Computed values

Calculations on VSi2O6 (C2/c) with GGA-PBEsol (remark: without LO-TO splitting) yield a highest optical phonon frequency at Γ of 1100 cm^-1.

With PET-OMat-S (machine-learned potential), we obtain for Sr2MgPt2Sn3 (Cm) (remark: without LO-TO splitting) a highest optical phonon frequency at Γ of 250 cm^-1.

Calculations on Ni6ZnGa8 (R-3) with MACE-MPA-0 (machine-learned potential) (remark: without LO-TO splitting) yield a highest optical phonon frequency at Γ of 252 cm^-1.

Calculations on BaY2Ag3 (P4/mmm) with GGA-PBEsol (remark: without LO-TO splitting) yield a highest optical phonon frequency at Γ of 146 cm^-1.

Calculations on NiAu4Cu5 (P4/mmm) with PET-OMat-S (machine-learned potential) (remark: without LO-TO splitting) yield a highest optical phonon frequency at Γ of 233 cm^-1.

Calculations on Fr2Na3I5 (C2/m) with PET-MAD-S 1.6 (machine-learned potential) (remark: without LO-TO splitting) yield a highest optical phonon frequency at Γ of 155 cm^-1.

With SevenNet-l3i5+D3(BJ) (machine-learned potential), we obtain for Mg4NiO5 (C2/m) (remark: without LO-TO splitting) a highest optical phonon frequency at Γ of 555 cm^-1.

With MACE-MPA-0 (machine-learned potential), we obtain for Li4IrO4 (I4/m) (remark: not the ground state; doubtful: it relaxed to a cell whose proportions differ from the given one's by over 8%; without LO-TO splitting) a highest optical phonon frequency at Γ of 603 cm^-1.

Calculations on CaScSe2 (P4/nmm) with PET-MAD-S 1.6 (machine-learned potential) (remark: without LO-TO splitting) yield a highest optical phonon frequency at Γ of 246 cm^-1.

With PET-OMAD-S (machine-learned potential), we obtain for CaCuZnAl (R3m) (remark: without LO-TO splitting) a highest optical phonon frequency at Γ of 327 cm^-1.

With PET-MAD-S 1.6 (machine-learned potential), we obtain for Ba3LaS4 (P2/c) (remark: without LO-TO splitting) a highest optical phonon frequency at Γ of 228 cm^-1.

With PET-OMAD-S (machine-learned potential), we obtain for MgCdZn3Te5 (Cm) (remark: without LO-TO splitting) a highest optical phonon frequency at Γ of 265 cm^-1.

Calculations on FeZn2 (I4_1/amd) with r2SCAN meta-GGA (remark: without LO-TO splitting) yield a highest optical phonon frequency at Γ of 245 cm^-1.

With PET-OMat-S (machine-learned potential), we obtain for Co4PdNi (P-6m2) (remark: without LO-TO splitting) a highest optical phonon frequency at Γ of 293 cm^-1.

Calculations on Nb4Pt (Fmmm) with SevenNet-l3i5 (machine-learned potential) (remark: without LO-TO splitting) yield a highest optical phonon frequency at Γ of 198 cm^-1.

Calculations on Fe7Ir (I4/mmm) with MACE-MPA-0 (machine-learned potential) (remark: without LO-TO splitting) yield a highest optical phonon frequency at Γ of 257 cm^-1.

Calculations on Ca2LaAg2Ge2 (R-3m) with GGA-PBEsol (remark: without LO-TO splitting) yield a highest optical phonon frequency at Γ of 206 cm^-1.

Calculations on La6SbTe3S2 (C2/m) with PET-OMat-S (machine-learned potential) (remark: without LO-TO splitting) yield a highest optical phonon frequency at Γ of 232 cm^-1.

Calculations on Mn2TiS4 (C2/m) with GGA-PBEsol (remark: without LO-TO splitting) yield a highest optical phonon frequency at Γ of 367 cm^-1.

With GGA-PBEsol, we obtain for SrAu5Ga (I-4m2) (remark: without LO-TO splitting) a highest optical phonon frequency at Γ of 177 cm^-1.

Calculations on MgNb2S4 (Pnnm) with MACE-MPA-0 (machine-learned potential) (remark: without LO-TO splitting) yield a highest optical phonon frequency at Γ of 395 cm^-1.

Calculations on HfNb3C2N2 (Cm) with PET-MAD-S 1.6 (machine-learned potential) (remark: without LO-TO splitting) yield a highest optical phonon frequency at Γ of 702 cm^-1.

With PET-OMat-S (machine-learned potential), we obtain for Ti2Ru3Ga (P4/mmm) (remark: without LO-TO splitting) a highest optical phonon frequency at Γ of 328 cm^-1.

With GGA-PBEsol, we obtain for MgCd3Se3Te (P3m1) (remark: without LO-TO splitting) a highest optical phonon frequency at Γ of 254 cm^-1.

Calculations on SbAsTe3 (C2/m) with rVV10 (remark: without LO-TO splitting) yield a highest optical phonon frequency at Γ of 172 cm^-1.

Calculations on BeHg2Te3 (Cmc2_1) with MACE-MPA-0 (machine-learned potential) (remark: without LO-TO splitting) yield a highest optical phonon frequency at Γ of 438 cm^-1.

Calculations on TaMo6 (R-3m) with EAM (force field) (remark: without LO-TO splitting) yield a highest optical phonon frequency at Γ of 248 cm^-1.

Calculations on Ta3W4Mo (P4/mmm) with PET-OMAD-S (machine-learned potential) (remark: without LO-TO splitting) yield a highest optical phonon frequency at Γ of 237 cm^-1.

Calculations on SrCa2Ir (Cmcm) with GGA-PBEsol (remark: without LO-TO splitting) yield a highest optical phonon frequency at Γ of 215 cm^-1.

With MACE-MPA-0 (machine-learned potential), we obtain for Ta5Ni8 (R-3m) (remark: without LO-TO splitting) a highest optical phonon frequency at Γ of 328 cm^-1.

Calculations on Ti2NbRh3 (P4/mmm) with PET-MAD-S 1.6 (machine-learned potential) (remark: without LO-TO splitting) yield a highest optical phonon frequency at Γ of 256 cm^-1.

With GGA-PBEsol, we obtain for Ti2CoCu (Fm-3m) (remark: without LO-TO splitting) a highest optical phonon frequency at Γ of 264 cm^-1.